First-principles data

ordered In0.5Al0.5P0.25Sb0.75 [Cm] by BEEF-vdW (remark: doubtful: the gap is so narrow that the bands may be inverted) → mean electron effective mass 0.06 m_e
CaCd2TeO6 [R3] by DFT (r2SCAN) → mean electron effective mass 0.31 m_e
ordered GeS0.25Se0.5Te0.25 [Pm] by DFT (LDA) → mean electron effective mass 0.24 m_e
SrZn2F6 [C2/m] by HISS → mean electron effective mass 0.56 m_e
BZrN2Cl [I-4m2] by DFT-PBEsol → mean electron effective mass 1.16 m_e
SbSeCl [R-3m] by HSE12+SOC → mean electron effective mass 0.27 m_e
WO2Cl2 [Cc], two-dimensional crystal, layer count 1 by DFT (r2SCAN) → mean electron effective mass 0.52 m_e
NaRhS2 [P-3m1] by HSE12s → mean electron effective mass 0.40 m_e
Mg2La2N2SO [Pm] by DFT (r2SCAN) → mean electron effective mass 0.50 m_e
ordered Ba0.5Sr0.5S6 [C2] by DFT (r2SCAN) → mean electron effective mass 1.21 m_e
Li2TeCl6 [P-31m], two-dimensional crystal, layer count 3 by rVV10 → mean electron effective mass 0.94 m_e
BSe [P-3m1], two-dimensional crystal, layer count 1 by EV93 (remark: doubtful) → mean electron effective mass 0.34 m_e